compound & functional & remark & adsorption energy from the free atom (negative if bound) [eV] \\
\hline
lone Cl ad-atom directly on MgO(100), with no layer in between & HSE06+D3(BJ)//r2SCAN+rVV10 & not checked against measurements & -1.397 \\
osmium adatom on copper (100) & r2SCAN+rVV10 & this method missed its lab check on metal adatoms & -4.541 \\
single Ag adatom on bare W-terminated WC(0001) & RPBE & the same calculation in r2SCAN+rVV10 missed its lab check on metal adatoms & -2.175 \\
hafnium adatom on aluminum (111) & r2SCAN+rVV10 & this method missed its lab check on metal adatoms & -4.074 \\
isolated Sn atom on 2×1-reconstructed Si(100) with each dimer atom capped by one Cl & HSE06+D3(BJ)//r2SCAN+rVV10 & the same calculation in r2SCAN+rVV10 missed its lab check on metal adatoms; the adatom is metastable, as it's lower once it enters or rearranges the surface; D3's coefficients switch near this geometry & -1.468 \\
a single Bi adatom on bare NiAl(110) & rev-vdW-DF2 & the same calculation in r2SCAN+rVV10 missed its lab check on metal adatoms & -3.417 \\
individual Au adatom on Ir(111) at +3% (tensile) in-plane biaxial strain & DFT-PBEsol & the same calculation in r2SCAN+rVV10 missed its lab check on metal adatoms & -3.499 \\
antimony adatom on molybdenum (211) & DFT-PBEsol & not checked against measurements & -5.504 \\
single V adatom on a WS₂ monolayer & DFT-PBEsol & the same calculation in r2SCAN+rVV10 missed its lab check on metal adatoms; a closer site of lower spin may have been missed & -2.494 \\
adsorbed Pt monomer on compressively strained Rh(111) (1.5%, biaxial) & r2SCAN+rVV10 & this method missed its lab check on metal adatoms; the slab's magnetism may be an artefact & -4.955 \\
adsorbed Ru monomer on compressively strained Ag(111) (1.5%, biaxial) & r2SCAN+rVV10 & this method missed its lab check on metal adatoms & -2.614 \\
lone Ga ad-atom directly on InAs(110), with no layer in between & DFT-PBEsol & the same calculation in r2SCAN+rVV10 missed its lab check on metal adatoms & -2.247 \\
a single Cl adatom on Pt(100) & DFT-PBEsol & not checked against measurements & -3.527 \\
single adatom of Co on Ru(0001) with one quarter of its top-layer sites taken by Pt & r2SCAN+rVV10 & this method missed its lab check on metal adatoms; the added element's arrangement is assumed & -3.934 \\
a single Mn adatom on monolayer WSe2 under 3% of biaxial tension & rev-vdW-DF2 & the same calculation in r2SCAN+rVV10 missed its lab check on metal adatoms; a closer site of lower spin may have been missed & -0.537 \\
single Os adatom on a MoTe₂ monolayer & rev-vdW-DF2 & the same calculation in r2SCAN+rVV10 missed its lab check on metal adatoms; the adatom is metastable, as it's lower once it enters or rearranges the surface & -3.016 \\